{"formula": "*CH4 → *CH3 + *H over Mo(111)", "xc": "optB88-vdW//rev-vdW-DF2", "remark": "the same calculation in rev-vdW-DF2 missed its lab check", "activation barrier from the adsorbed reactant [eV]": 0.70, "energy of the transition state relative to the gas-phase reactant [eV]": 0.50}
{"formula": "CH2CNCH* → CHCNCH* + H* on Al/Ir-terminated IrAl(110)", "xc": "optB88-vdW//rev-vdW-DF2", "remark": "the same calculation in rev-vdW-DF2 missed its lab check", "activation barrier from the adsorbed reactant [eV]": 0.56}
{"formula": "elementary step Cu(P(CH3)3)* ⟶ Cu* + P(CH3)3* on Al-terminated θ-phase CuAl2(001)", "xc": "optB88-vdW//rev-vdW-DF2", "remark": "the same calculation in rev-vdW-DF2 missed its lab check", "activation barrier from the adsorbed reactant [eV]": 0.74}
{"formula": "reaction Rh(cyclo[CH2CH2CHCHCH2CHCHCH])(Cp)* → Rh(Cp)* + cyclo[CH2CH2CHCHCH2CHCHCH]* on Rh(111)", "xc": "RPBE//rev-vdW-DF2", "remark": "a bond is so stretched that an adsorbate may be little more than its pieces; close to its periodic image, so may depend on the cell's size; DFT didn't follow the whole path; the saddle is mainly another motion than the bond's breaking", "activation barrier from the adsorbed reactant [eV]": 1.30}
{"formula": "the reaction RuO(dmpd)* → Ru(dmpd)* + O* on Ru(10-11)", "case": "dmpd: 2,4-dimethylpentadienyl", "xc": "rev-vdW-DF2", "remark": "this method missed its lab check", "activation barrier from the adsorbed reactant [eV]": 0.21}
{"formula": "the reaction SiHI2* → SiHI* + I* on Co/Si-terminated CoSi(100)", "xc": "rev-vdW-DF2", "remark": "this method missed its lab check", "activation barrier from the adsorbed reactant [eV]": 0.09}
{"formula": "*CH3CH → *CH2CH + *H over Ni(111)", "xc": "optB88-vdW//rev-vdW-DF2", "remark": "the same calculation in rev-vdW-DF2 missed its lab check", "activation barrier from the adsorbed reactant [eV]": 0.62}
{"formula": "CH3NH2_ad → CH2NH2_ad + H_ad on RhSi(011) (MnP-type, Si-terminated, axes b < a < c)", "xc": "optB88-vdW//rev-vdW-DF2", "remark": "the same calculation in rev-vdW-DF2 missed its lab check", "activation barrier from the adsorbed reactant [eV]": 1.59, "energy of the transition state relative to the gas-phase reactant [eV]": 0.14}
{"formula": "the reaction cyclo[CH(SiCl)CHCHCHCH]* → cyclo[CH(Si)CHCHCHCH]* + Cl* on Si-terminated ZrSi2(021) (axes c < a < b)", "xc": "r2SCAN+rVV10//rev-vdW-DF2", "remark": "the same calculation in rev-vdW-DF2 missed its lab check", "activation barrier from the adsorbed reactant [eV]": 0.57}
{"formula": "the reaction SiHCl2* → SiCl2* + H* on Cu(111)", "xc": "optB88-vdW//rev-vdW-DF2", "remark": "the same calculation in rev-vdW-DF2 missed its lab check", "activation barrier from the adsorbed reactant [eV]": 0.27}
{"formula": "dissociation of adsorbed CH3CH into adsorbed CH3C and adsorbed H on the Si-terminated (021) surface of C49-TiSi2 (indexed with a < c < b)", "xc": "rev-vdW-DF2", "remark": "this method missed its lab check", "activation barrier from the adsorbed reactant [eV]": 0.66}
{"formula": "conversion of adsorbed Mo(NH)Br to adsorbed Mo(HBr)N on Mo/N-terminated β-Mo2N(001)", "xc": "r2SCAN+rVV10//rev-vdW-DF2", "remark": "the same calculation in rev-vdW-DF2 missed its lab check; a lower path, on which other bonds change too, may exist; only an estimate, as no saddle converged", "activation barrier from the adsorbed reactant [eV]": 2.92}
{"formula": "the reaction cyclo[CH2CH2CH2CH2CH]* → cyclo[CH2CH2CH2CHCH]* + H* on Al-terminated Al3Ti(110)", "xc": "rev-vdW-DF2", "remark": "this method missed its lab check", "activation barrier from the adsorbed reactant [eV]": 1.03}
{"formula": "CH3C(CH3)N* → CH3C(CH2)N* + H* on Ni/Si-terminated NiSi(111)", "xc": "RPBE//rev-vdW-DF2", "activation barrier from the adsorbed reactant [eV]": 0.88}
{"formula": "Al(CH3CH(CH2)CH3)2(Me-amd)* → Al(CH3CH(CH2)CH3)2* + Me-amd* on the Al/Co-terminated CoAl(110) surface", "case": "Me-amd: N,N'-dimethylacetamidinate", "xc": "r2SCAN+rVV10//rev-vdW-DF2", "remark": "the same calculation in rev-vdW-DF2 missed its lab check; the program warned about an electronic state; the slab's lower magnetic state isn't used", "activation barrier from the adsorbed reactant [eV]": 0.12}
{"formula": "the reaction CH3NH* → CH3* + NH* on Co(0001)", "xc": "optB88-vdW//rev-vdW-DF2", "remark": "the same calculation in rev-vdW-DF2 missed its lab check", "activation barrier from the adsorbed reactant [eV]": 1.18}